Computed values

## KB2TaO6 [Pmn2_1, No. 31], neutral K vacancy (V_{K}), 40 atoms per supercell, pure elements as reference
MACE-MPA-0 (machine-learned potential) results
ΔE_f: 3.28 eV

## Mg2CrCo3S8 [R-3m], neutral Mg vacancy, 28-atom cell, from the pure elements
DFT (PBEsol) results
remark: not the ground state
ΔE_f: 3.00 eV

## In3Al3PSb5 [P3m1, No. 156], neutral In vacancy (V_{In}) (next to 4 Sb), 36 atoms per supercell, pure elements as reference
SOGGA results
remark: doubtful
ΔE_f: 1.58 eV

## MgHg2Zn2S5 [R3m], neutral O interstitial, 30-atom cell, from the pure elements
r2SCAN+D3(BJ) results
ΔE_f: -0.56 eV

## InGa6AlN8 [F-43m], neutral N vacancy (next to 1 Al and 3 Ga), 32-atom cell, from the pure elements
SevenNet-0+D3(BJ) (machine-learned potential) results
ΔE_f: 4.74 eV

## La2CN3Cl [Cmmm, No. 65], neutral La vacancy (V_{La}) (6-fold site), 28 atoms per supercell, pure elements as reference
hybrid DFT (HSE06) results
ΔE_f: 6.73 eV

## Mg5ZnIn2 [C2/m, No. 12], neutral Zn antisite on the In site (Zn_{In}), 32 atoms per supercell, pure elements as reference
DFT (PBEsol) results
ΔE_f: 0.26 eV

## Ir3Al4 [R-3m, No. 166], neutral Al vacancy (V_{Al}) (13-fold site), supercell of 28 atoms, under aluminum-rich conditions
DFT (PBEsol) results
ΔE_f: 3.58 eV

## Ga2AlAs3 [R3, No. 146], neutral As vacancy (V_{As}) (site 2 of 4), 48 atoms per supercell, pure elements as reference
DFT (r2SCAN) results
ΔE_f: 4.12 eV

## HgSe [Pnma, No. 62], neutral Hg self-interstitial (Hg_{i}), supercell of 32 atoms, under mercury-rich conditions
HSE06+D3(BJ) results
remark: doubtful: it includes the strain energy of another functional's geometry
ΔE_f: 1.25 eV

## Hf2CoCu3Al2 [P3m1, No. 156], neutral Hf vacancy (V_{Hf}) (8-fold site), 32 atoms per supercell, pure elements as reference
DFT (PBEsol) results
ΔE_f: 3.63 eV

## SnGe4Se3Te2 [Cm, No. 8], neutral Se vacancy (V_{Se}) (site 1 of 3), 30 atoms per supercell, pure elements as reference
DFT (r2SCAN) results
ΔE_f: 2.42 eV

## MgCd2HgTe4 [I-42m, No. 121], neutral Hg antisite on the Mg site (Hg_{Mg}), 40 atoms per supercell, pure elements as reference
r2SCAN+D3(BJ) results
ΔE_f: 1.72 eV

## HBiSe2O6, neutral Se vacancy (V_{Se}) (site 1 of 2) in a sheet, 30 atoms per supercell, pure elements as reference
r2SCAN+D3(BJ) results
ΔE_f: 3.48 eV

## TaWCr4 [F-43m, No. 216], neutral Cr vacancy (V_{Cr}), 24 atoms per supercell, pure elements as reference
DFT (r2SCAN) results
ΔE_f: 2.07 eV

## Ba2Rh3PdSb4 [P-4m2, No. 115], neutral Sb antisite on the Rh site (Sb_{Rh}) (5-fold site), 30 atoms per supercell, pure elements as reference
PET-MAD-S 1.6 (machine-learned potential) results
ΔE_f: 1.47 eV